Computed values

Within r2SCAN, the (10-10) surface of hexagonal SnBr2 (stannous bromide) in P6_3/m (slab thickness = 14.3 Å) is found to have an ionization energy of 6.4 eV.
The (110) surface of monoclinic ScNbO4 (scandium orthoniobate) in C2/m (slab thickness = 7.4 Å) was studied in MS-B86bl, where its ionization energy equals 6.9 eV.
The (100) surface of orthorhombic CsK2CdF5 in Immm (slab thickness = 8.7 Å) was studied in HSE06, where its ionization energy equals 7.1 eV.
The (100) surface of Cd5Se2Te3 in Imm2 (9.0 Å film) was studied in PBEsol+D3(BJ), where its ionization energy equals 5.5 eV.
The (100) surface of tetragonal TiSiO4 (titanium orthosilicate) in P-42_1m (slab thickness = 10.9 Å) was studied in TM, where its ionization energy equals 7.6 eV.
The (010) surface of monoclinic BeHg5Te6 in Cm (slab thickness = 13.5 Å) was studied in LDA, where its ionization energy equals 5.1 eV.
The (010) surface of monoclinic BaLaCuS3 in P2_1/m (slab thickness = 6.1 Å) was studied in r2SCAN, where its ionization energy equals 3.9 eV.
Within HSE06, the (100) surface of orthorhombic Mg3S2Se in Immm (slab thickness = 7.4 Å) is found to have an ionization energy of 5.8 eV.
A free-standing 2D crystal of monoclinic TiSnPtS6 in Cm (2L) was studied in OFR2 (remark: doubtful), where its ionization energy equals 6.1 eV.
Within r2SCAN+D3(BJ)-ATM, a free-standing 2D crystal of monoclinic HfPtSe2Te2 in Cm (3L) (remark: doubtful) is found to have an ionization energy of 5.1 eV.
Within r2SCAN+D3(BJ)-ATM, the (010) surface of Sc2Se3 in P21/m (5.7 Å film) is found to have an ionization energy of 5.6 eV.
The (11-20) surface of rhombohedral ordered ZnS0.75Te0.25 in R3m (slab thickness = 7.8 Å) was studied in r2SCAN+D3(BJ)-ATM, where its ionization energy equals 5.8 eV.
Within LDA, a free-standing 2D crystal of monoclinic Bi2STeI2 in Pm (1 monolayer) (remark: doubtful) is found to have an ionization energy of 6.3 eV.
The (11-20) surface of rhombohedral BeZn3Se4 in R3m (slab thickness = 7.8 Å) was studied in PBEsol, where its ionization energy equals 5.8 eV.
Within PBEsol, the (010) surface of monoclinic Zn3SeTe2 in Cc (slab thickness = 18.8 Å) is found to have an ionization energy of 5.2 eV.
The (11-20) surface of β-tin monotelluride (slab thickness = 4.4 Å) was studied in vdW-DF2, where its ionization energy equals 4.7 eV.
Within HSE06, the (100) surface of orthorhombic KScRu2O6 in Imm2 (slab thickness = 5.6 Å) is found to have an ionization energy of 4.7 eV.
Within PBEsol, the (110) surface of InAlS2 in C2/m (10.1 Å film) is found to have an ionization energy of 4.9 eV.
The (010) surface of rhombohedral CdGa4Bi4S in R3m (slab thickness = 6.6 Å) was studied in r2SCAN, where its ionization energy equals 4.5 eV.
Within TPSS, the (100) surface of orthorhombic ordered Ga0.6Al0.4P in Imm2 (slab thickness = 7.7 Å) is found to have an ionization energy of 5.6 eV.
The (11-20) surface of rhombohedral Sr2AsCl in R-3m (slab thickness = 8.9 Å) was studied in r2SCAN, where its ionization energy equals 3.6 eV.
The (100) surface of monoclinic Al6PAs5 in C2 (slab thickness = 12.0 Å) was studied in r2SCAN+D3(BJ), where its ionization energy equals 5.7 eV.
Within WC, the (11-20) surface of Pb2CdSeTe2 in P3m1 (4.4 Å film) is found to have an ionization energy of 4.9 eV.
The (001) surface of monoclinic GaTaO4 (gallium orthotantalate) in C2/m (slab thickness = 6.4 Å) was studied in PBEsol, where its ionization energy equals 7.0 eV.